Simulation summary

Calculations on p-type carriers in monoclinic C6H15NO8 (No. 4) with HSE06 + spin-orbit coupling (remark: The holes are so heavy that they may hop rather than move in bands, which the calculation assumes) yield a Seebeck coefficient α for a doping density of 1e+18/cm³ at 900 K of 791 μV K⁻¹, a Seebeck coefficient α for a doping density of 1e+19/cm³ at 900 K of 593 μV K⁻¹, a Seebeck coefficient α for a doping density of 1e+20/cm³ at 900 K of 394 μV K⁻¹ and a Seebeck coefficient α for a doping density of 1e+21/cm³ at 900 K of 190 μV K⁻¹.
With r2SCAN meta-GGA, we obtain for O 1s in monoclinic Al2Ge2O7 (No. 15) (reference: IrO2, in space group 136) a binding energy below the valence band edge of 529.07 eV, a chemical shift of the core level of -0.93 eV, an initial-state BE shift of -3.50 eV and a final-state contribution to the core-level shift of 2.57 eV.